CsRh4Ge3 (P4/mmm) by GGA-PBEsol => ρ_calc 7.65 g/cm³, energy relative to competing phases 87 meV per atom, N(E_F) 0.27 per eV per atom